[GGA-PBEsol] La2Co2O5 (space group C2/c): average volume per atom = 12.1 A^3/atom
[r2SCAN meta-GGA] monoclinic PtPd4Bi(010) surface (space group C2/m), slab thickness = 8.5 Å: avg. NN distance rNN = 2.768 Å, z_max − z_min of the slab's atomic positions = 6.917 Å, minimum interatomic distance = 2.759 Å
[WC] tetragonal Ga2PBi (space group I-42d), neutral bismuth vacancy defect, 32-atom host supercell, chemical potentials taken from the elemental phases (remark: doubtful: it includes the strain energy of another functional's geometry): energy of formation = 2.22 eV
[r2SCAN meta-GGA] orthorhombic Co2HfSiGe (space group Cmcm): Ge–neighbour distance averaged over the 5 closest atoms = 2.305 Å
[r2SCAN meta-GGA] monoclinic Nb2TiC3(010) surface (space group C2/m), slab thickness = 14.0 Å: avg. NN distance rNN = 2.151 Å, z_max − z_min of the slab's atomic positions = 12.49 Å, minimum interatomic distance = 2.034 Å
[r²SCAN+rVV10] double perovskite Ca2FeOsO6 (space group P21/c), (010) surface, 5.5 Å film: largest atomic spin magnetic moment = 3.732 Bohr magnetons
[SevenNet-l3i5 (machine-learned potential)] infinite-layer SrCuO2, strontium-site yttrium, 1 out of 8: substitution energy = -2.52 eV
[vdW-DF2] V5Mn6Ga (space group C2/m), Ta substituting for V (site 2 of 3), 1 in 10 (remark: doubtful: it includes the strain energy of another functional's geometry): substitution energy = 0.14 eV
[GGA-PBEsol] hexagonal MgTi4InC2 (space group P-6m2), neutral antisite titanium on the indium sublattice, 32-atom host supercell, chemical potentials taken from the elemental phases: energy of formation = 1.21 eV
[GAM] tetragonal YCrO4 (space group I4_1/amd): net spin moment = 0.17 Bohr magnetons per atom
[HSE06 hybrid DFT] monoclinic Rh3Cu7(110) surface (space group C2/m), slab thickness = 14.1 Å: calculated Eg = 0.00 eV
[r²SCAN+rVV10] monoclinic MoWVReTe8 (space group Cm): formation energy = -0.20 eV per atom
[r2SCAN meta-GGA] Hf3RuZn2, (110) surface slab, around 9 angstroms thick, outermost ruthenium swapped out for cobalt: mean density of states in a window of roughly ±0.2 eV centred on EF = 0.671 states/eV per atom
[rVV10] HgInCl (space group I4/mmm): mean density of states in a window of roughly ±0.4 eV centred on EF = 0.077 states/eV per atom, Voigt–Reuss–Hill shear modulus = 5.99 GPa, E_Hill = 16.40 GPa, elastic stiffness coefficient c11 = 25.18 GPa, elastic stiffness coefficient c12 = 21.24 GPa, elastic stiffness coefficient c13 = 15.97 GPa
[HSE06+D3] monoclinic Bi2STeCl2 (space group Cm): unit-cell parameter a = 7.163 Å, cell length b = 4.136 Å, unit cell dimension c = 12.65 Å, mass density = 5.745 g cm⁻³, avg. NN distance rNN = 2.871 Å, Te–neighbour distance averaged over the 3 closest atoms = 2.985 Å
[r2SCAN meta-GGA] tetragonal HfTa5C6 (space group P4/mmm), neutral carbon vacancy defect (site 2 of 4), 48-atom host supercell, chemical potentials taken from the elemental phases: energy of formation = 1.05 eV
[OFR2] ZrRhGe (space group Pnma): mean density of states in a window of roughly ±0.4 eV centred on EF = 0.633 states/eV per atom
[GGA-PBEsol] tetragonal ordered Hf0.5Ti0.5N (space group I4_1/amd): mean density of states in a window of roughly ±0.4 eV centred on EF = 0.388 states/eV per atom
[vdW-DF2] orthorhombic Sc3Mn2PdGe3(010) surface (space group Amm2), slab thickness = 22.5 Å (remark: not the ground state): mean density of states in a window of roughly ±0.2 eV centred on EF = 0.833 states/eV per atom, spin polarisation in the vicinity of the Fermi level = -23.23 %, largest atomic spin magnetic moment = 2.736 Bohr magnetons
[r2SCAN meta-GGA] Cd3ZnS2Se2 (space group Amm2), (010) surface, 5.3 Å film: calculated lowest direct bandgap = 1.807 eV
[MS1] K2CuCoH6, (11-20) surface slab, thickness t ≈ 11 Å (ordered-cell indices), Br substitution at the outermost H sites: IP = 5.59 eV
[PET-OMat-S (machine-learned potential)] trigonal Ge (space group P-3m1), substitutional tantalum, 1 out of 36: substitution energy = 2.92 eV
[r2SCAN meta-GGA] ScMo2Al4 (space group I4/mmm): mean density of states in a window of roughly ±0.2 eV centred on EF = 0.458 states/eV per atom
[GGA-PBEsol] Au6Ag2In (space group C2/m), (001) surface, 8.2 Å film: surface energy γ = 1.29 J/m²